[HSE06 hybrid DFT] LaInOSe2 (Aem2): calculated VBM–CBM gap = 2.0 eV
[HSE06 hybrid DFT] InGaB₃Sb₅ (Cm, no. 8): calculated VBM–CBM gap = 0.0 eV
[HSE06 hybrid DFT] (112̄0)-oriented intermetallic MgAu₂AgAl₂ surface (P3̄m1, no. 164), 9.0 Å thick: calculated VBM–CBM gap = 0.0 eV
[HSE06 hybrid DFT] intermetallic BaZn₂AlSn (I4mm, no. 107): calculated VBM–CBM gap = 0.0 eV